revPBE run on trigonal PdPtRb₄C₄ [P3̄m1, no. 164], (112̄0) slab, 5.3 Å thick layer (remark: doubtful: it includes the strain energy of another functional's geometry) finished: surface energy per unit area = 0.2 J/m²